Simulation summary

compound & space group & case & functional & remark & result \\
\hline
Ge(100)-2×1 fully covered by Cl-Ge-Ge-Cl dimers & - & recoil ejection of Ge from the surface, kick along the outward normal to the Ge atom, which has 4 Ge-Ge bonds to the surface and lies 3.28 Å below the highest atom, 1.28 nm² cell at 0 K, one trajectory after a recoil of 10.42 eV & r2SCAN molecular dynamics & - & potential energy gain after 100.35 fs 5.87 eV; potential energy gain after 120.03 fs 6.51 eV; potential energy gain after 141.93 fs 7.30 eV; potential energy gain after 171.52 fs 7.80 eV; potential energy gain after 202.78 fs 7.70 eV; potential energy gain after 238.51 fs 7.91 eV \\
Si–O bond cleavage in Si(OH)$_{3}$-OSiH$_{3}$ (a cluster model of SiO$_{2}$) by H$_{3}$PO$_{4}$ in aqueous solution & - & 4 further explicit waters, etchant at 1 mol/L, associative path & PBE0-D3(BJ)/SMD//B3LYP-D4 & this method missed its lab check & Gibbs free energy of the reactant complex relative to the separated reactants at 25 °C 13.5 kJ/mol; ΔG(INT) vs. separated reactants (adduct, 25 °C) 46.4 kJ/mol; ΔG(separated reactants → TS2) for Si–O bond cleavage with transfer of hydrogen at 25 °C 62.1 kJ/mol; ΔG$_{PC}$ relative to isolated reactants (T = 25 °C) 19.7 kJ/mol \\
HfO$_{4}$Zr & Pc, no. 7 & W atom occupying a Hf lattice site, polar orthorhombic phase, Hf and Zr in alternate (001) planes, charge -1, spin 3/2, about C1 symmetry, nucleus: Zr with 7 O at 2.05 to 2.24 Å, 3.41 Å from the atom with the most spin & DD-PBE0 on HSE06 geometries & not checked against measurements; the sign means little, as η is near 1 & quadrupolar coupling constant of ⁹¹Zr -16.4 MHz \\
clean MgO(100) slab & - & reaction MgCl2(THF)* + THF(g) → MgCl2(THF)2* at a top Mg atom (originally bonded to 5 O), 1.41 nm² cell & HSE06-D3(BJ)//r2SCAN+rVV10 & not checked against measurements; a state may be metastable & energy of reaction for ligand uptake -0.27 eV \\
amorphous In-Ga-Zn-O (In:Ga:Zn = 5:1:6) & - & In atom (bonded to 5 O; 3.54 Å from the defect) at two interstitial H from a split H2 (charge 0; as one H on metal and a hydroxyl; the metals nearest to either H are Zn at 1.7 Å, Zn at 1.8 Å, In at 2.7 Å, Zn at 2.7 Å and Zn at 2.7 Å) & r2SCAN & not checked against measurements; a learned potential made the glass; with the core hole its sign may differ & initial-state indium 1s core-electron binding energy minus its mean value in the film without defects -0.03 eV; initial-state indium 1s core-electron binding energy minus that of the same atom without the defect 0.01 eV \\
wet-etch step in which aqueous OH⁻ breaks the Si-H bond of the silicon model cluster Si(SiH$_{3}$)$_{2}$(OH)-H & - & 3 further explicit waters, etchant at 1 mol/L, an alternative to the lowest path found, associative path & PBE0-D3(BJ)/SMD//B3LYP-D4 & this method missed its lab check; rough, as a constrained structure stands in for a saddle & maximum Gibbs energy rise from the reactants or any minimum to a later transition state at 25 °C 51.8 kJ/mol \\
Be-doped AlP (F-43m, 7.6×10²⁰ cm⁻³, 3.12% of Al sites substituted) & - & periodic array of neutral dopants, at the undoped r2SCAN lattice, no spin-orbit coupling & TASK on r2SCAN geometries & not checked against measurements & host-core-aligned shift of the valence band maximum (VBM) with doping 0.108 eV; spectral weight retained by the valence band edge 98 %; Be share of the VB edge 0.9 %; host-core-aligned shift of the conduction band minimum (CBM) with doping 0.084 eV; CBM spectral weight 100 %; proportion of the CBM wavefunction residing on Be 0.7 % \\
β-Si3N4(0001) with 6.0 NH2 and 6.0 NH per nm² & - & band of the Si-N stretch of NH2 bonded to Si (mixed with the motion of the slab's own bonds; 5 modes per cell) at the reacting site before the step N-H* + Hf(NMe2)4 → N-Hf(NMe2)3* + HNMe2, 1.5 nm² cell & r2SCAN+rVV10 & such values missed their lab check in r2SCAN+rVV10 & intensity-weighted band centre (harmonic) 834 cm-1; harmonic frequency of the deuterated isotopologue (D replacing H) 791 cm-1 \\
Ti(CH$_{3}$)Cl$_{3}$* → TiCl$_{3}$* + CH$_{3}$* on C54-TiSi$_{2}$(111) (Si-terminated) with 3.7 N(CH$_{3}$)$_{2}$/nm² preadsorbed & - & 1.36 nm² cell & rev-vdW-DF2 & this method missed its lab check on clean surfaces' barriers; the barrier may be far too high, as the path may not begin at the reactant's lowest pose & activation barrier relative to the adsorbed reactant 0.79 eV \\
uncovered (0001) face of ruthenium & - & C atom (bonded to O and 3 C) of intact adsorbed tBuOH, coverage 0.99 per nm² & RPBE ΔSCF on r2SCAN+rVV10 geometries & its lab check passed, but had no case like this & E$_{B}$(C 1s) (E$_{F}$ = 0, calibrated to one experimental line) 286.78 eV \\
the reaction O2* → 2 O* on Ir(111) precovered with 1.9 (Cp) per nm² & - & 1.61 nm² cell & rev-vdW-DF2 & this method missed its lab check on clean surfaces' barriers; an adsorbed state may be short-lived; the layer has a lower arrangement that the search missed & activation barrier relative to the adsorbed reactant 0.06 eV \\
AsGa & - & Fe in an interstitial position, charge +2, spin 2, about C3v symmetry, nucleus: Ga with 4 As at 2.43 to 2.55 Å, 5.02 Å from the atom with the most spin, mean of 3 alike & HSE06 & the isotropic part lacks core polarization & Fermi contact term for ⁶⁹Ga 3.34 MHz; ⁶⁹Ga anisotropic hyperfine parameter b (A∥ = a + 2b) 1.70 MHz \\